First-principles data

At the LAK on r2SCAN geometries level, a Zn atom (bonded to 4 O; 3.18 Å from the defect) at interstitial H (charge -1; as H on metal; nearest metals Zn at 1.7 Å, In at 1.8 Å, Zn at 2.8 Å, In at 2.8 Å and Ga at 2.9 Å) in amorphous InGaZnO4 (remark: such values missed their lab check; a learned potential made the glass; usually not the lowest form at this charge) shows a zinc-67 quadrupolar coupling C_Q of 12.6 MHz.